* IrBr2F4 [C2/m]: r²SCAN enthalpy of formation -1.16 eV per atom
* Ba4Cu2ZnMoO10 [Fmm2]: r²SCAN enthalpy of formation -2.04 eV per atom